Computed values

formula, system, theory, remark, result
"β-Si3N4(0001) with 6.0 NH2 and 6.0 NH per nm², after 4.0 exchanges per nm² of NH2 for F", "one impact of a neutral 25 eV Ar atom, incident along the normal, aimed at a point 0.1 Å from the highest Si atom, on a line that passes 0.54 Å from H 0.8 Å above the top and 0.95 Å from N at the top, slab at 0 K, depths below the host's highest atom, negative above it", r²SCAN molecular dynamics, "the total energy wasn't well conserved; one trajectory, not a mean", gain in potential energy (at 1.2 fs) -0.01 eV; gain in potential energy (at 7.1 fs) 0.05 eV; gain in potential energy (at 13 fs) 0.75 eV; gain in potential energy (at 19.1 fs) 3.55 eV; gain in potential energy (at 26.2 fs) 6.32 eV; gain in potential energy (at 34.8 fs) 6.77 eV
Si(110) with an on-top H monolayer (one per top Si) in which F replaces H at an areal density of 7.2 nm⁻², "recoil ejection of F from the surface, F atom 0.03 Å below the topmost atom, with 1 F-Si bond to the surface, 7.181 eV recoil along the outward surface normal, 1.25 nm² cell, 0 K, single trajectory", r²SCAN molecular dynamics, -, gain in potential energy (at 6.55 fs) 1.43 eV; gain in potential energy (at 14.22 fs) 3.07 eV; gain in potential energy (at 23.14 fs) 4.22 eV; gain in potential energy (at 33.64 fs) 5.00 eV; gain in potential energy (at 48.64 fs) 5.68 eV; gain in potential energy (at 66.64 fs) 6.01 eV
F-covered α-cristobalite SiO2(101) (4.9 F atoms/nm²), "one impact of a neutral 25 eV Ar atom, vertical incidence, aimed 0.1 Å from the highest Si, line passing 0.72 Å from an F at z = +1.3 Å and 0.10 Å from an Si at z = −0.1 Å (z up from the top), slab 0 K, depth below the host's top atom, negative above", r²SCAN molecular dynamics, "one trajectory, not a mean", gain in potential energy (at 68.2 fs) 13.34 eV; gain in potential energy (at 111.5 fs) 13.46 eV; gain in potential energy (at 155.4 fs) 14.50 eV; gain in potential energy (at 176.4 fs) 12.53 eV; gain in potential energy (at 219.1 fs) 11.72 eV; gain in potential energy (at 261.5 fs) 11.38 eV
"Si0.5Ge0.5(100)-(2×1), with one H on each dimer atom, then modified (H replaced by F: 6.5 per nm²)", "recoil ejection of F from the surface, kick along the outward normal to the F atom, which has 1 F-Si bond to the surface and is outermost, 1.22 nm² cell at 0 K, one trajectory after a recoil of 4.745 eV", r²SCAN molecular dynamics, "may be off, as the trajectory didn't conserve energy well", gain in potential energy (at 8.13 fs) 1.16 eV; gain in potential energy (at 18.5 fs) 2.27 eV; gain in potential energy (at 51.68 fs) 2.51 eV; gain in potential energy (at 102.69 fs) 3.90 eV
"amorphous HfO2 with 6.7 OH per nm², then modified (added HCl: 6.7 per nm²)", "recoil ejection of H3O from the surface, centre-of-mass kick of 3.361 eV on H3O away from the surface along its normal, not covalently bonded, O lying 0.41 Å below the highest atom, 1.19 nm² cell, 0 K, single run", r²SCAN molecular dynamics, "may be off, as the trajectory didn't conserve energy well; a learned potential made the glass", gain in potential energy (at 8.8 fs) 0.25 eV; gain in potential energy (at 18.9 fs) 0.81 eV; gain in potential energy (at 29.31 fs) 1.28 eV; gain in potential energy (at 43.31 fs) 1.65 eV; gain in potential energy (at 66.65 fs) 1.64 eV; gain in potential energy (at 86.06 fs) 1.64 eV
"initially bare TiN(100), after 5.6 exchanges per nm² of N for O", "one impact of a neutral 25 eV Ar atom, at normal incidence, aim 0.1 Å from the highest Ti, passing 0.10 Å from Ti 0.2 Å beneath the top and 1.94 Å from N at the top, slab at T = 0 K, depths relative to the highest host atom (positive below, negative above)", r²SCAN molecular dynamics, "one trajectory, not a mean", gain in potential energy (at 1.2 fs) -0.03 eV; gain in potential energy (at 7.1 fs) -0.05 eV; gain in potential energy (at 13 fs) -0.02 eV; gain in potential energy (at 18.9 fs) 0.66 eV; gain in potential energy (at 24.9 fs) 7.40 eV; gain in potential energy (at 28.7 fs) 15.48 eV
initially clean Mo(110) surface with F at a coverage of 3.6 × 10¹⁴ cm⁻², "recoil ejection of Mo from the surface, outward kick perpendicular to the surface on the Mo atom (10 Mo-Mo plus 1 Mo-F surface bonds, 1.43 Å below the top atom), 0.84 nm² supercell at 0 K, one trajectory after 8.331 eV recoil", r²SCAN molecular dynamics, -, gain in potential energy (at 137.81 fs) 6.86 eV; gain in potential energy (at 177.04 fs) 6.98 eV; gain in potential energy (at 229.35 fs) 7.28 eV